[Stillinger-Weber (force field)] WMoS2Se2, two-dimensional structure, ε = +3.2% along the shortest lattice translation, zero transverse strain: lowest optical phonon at the zone centre (negative if imaginary) = 126.7 cm⁻¹